Calculated properties

the gas-phase reaction CHBr3 → CHBr2 + Br was studied in PBE0-D3(BJ), where its reactant C-Br distance to the leaving group equals 1.920 Å, its sum of Wiberg-Mayer bond orders to the leaving ligand equals 1.00, its reciprocal of the compliance constant of the bond that breaks equals 240 N/m, its net Bader charge on the leaving group in the reactant equals -0.03 e and its electronic dissociation energy to unrelaxed fragments equals 288 kJ mol⁻¹.